Simulation summary

HSE06 under pressure (with r2SCAN's cells and pressures) gives Cs2AgF5 (C2/m) a HSE06 band gap volume deformation potential of -1.61 eV and a volume deformation potential aV of the smallest direct HSE06 gap of -1.70 eV.
HSE06 under pressure (with r2SCAN's cells and pressures) gives Ba2CdAs2 (I4/mmm) a HSE06 band gap volume deformation potential of 3.83 eV and a volume deformation potential aV of the smallest direct HSE06 gap of 0.61 eV.
HSE06 under pressure (with r2SCAN's cells and pressures) gives Cs3OCl (Cmcm) a HSE06 band gap volume deformation potential of -2.28 eV and a volume deformation potential aV of the smallest direct HSE06 gap of -2.12 eV.
HSE06 under pressure (with PBEsol's cells and pressures) gives RbCdBrCl2 (P4/mbm) a HSE06 band gap volume deformation potential of -3.65 eV and a volume deformation potential aV of the smallest direct HSE06 gap of -3.64 eV.
HSE06 under pressure (with r2SCAN+rVV10's cells and pressures) predicts that Sb2TeSe2 (Pm) has a HSE06 band gap volume deformation potential of 1.90 eV and a volume deformation potential aV of the smallest direct HSE06 gap of 2.03 eV.
HSE06 under pressure (with r2SCAN's cells and pressures) predicts that RbInS2 (I-4m2) has a HSE06 band gap volume deformation potential of -3.71 eV and a volume deformation potential aV of the smallest direct HSE06 gap of -3.59 eV.
HSE06 under pressure (with r2SCAN+rVV10's cells and pressures) predicts that AgI (silver monoiodide) (F-43m) has a HSE06 band gap volume deformation potential of 0.19 eV and a volume deformation potential aV of the smallest direct HSE06 gap of 0.19 eV.